Calculated properties

Crystal & Symmetry & Method & Lowest zone-center optical phonon frequency (negative if imaginary) [1/cm] \\
\hline
Pt2PdGe4 & R-3m & PET-MAD-S 1.6 (machine-learned potential) & 46.13 \\